DFT results

Q: What does LAK on r²SCAN geometries give for Mo-doped MgZnO2 (Pmc2₁) with 3.12% of the Zn sites replaced by Mo (6.6×10²⁰ cm⁻³) (ordered alloy, periodic array of neutral dopants, at the undoped r2SCAN lattice, site symmetry 1, no spin-orbit coupling) (remark: not checked against measurements; another form is close in energy, and other methods may prefer it)?
A: The projection of the CBM state onto Mo is 12 % and the energy of the minority-spin conduction band edge relative to the majority-spin edge is -0.054 eV.